Calculated properties

We ran r2SCAN+rVV10 on orthorhombic Tl2HgCl4 (Pbam, #55) and found that its electric field gradient (EFG) Vzz at thallium nuclei is 4.26 ×10²¹ V/m² and its (Vxx − Vyy)/Vzz at the Tl site is 0.80.